| crystal | space group | functional | average volume per atom [Å^3/atom] |
|---|---|---|---|
| K3SmHo2Te6 | C2/m, no. 12 | r2SCAN+rVV10 | 35.0 |